DFT results

[rVV10] tetragonal Ir3Si (I4/mcm, no. 140), (101) surface plane, 10.9 Å thick layer (remark: doubtful: it includes the strain energy of another functional's geometry): surface formation energy = 2.4 J m⁻²
[r2SCAN meta-GGA] rhombohedral Mg2InN (R-3m, no. 166), (11-20) surface plane, 8.0 Å thick layer: surface formation energy = 1.2 J m⁻²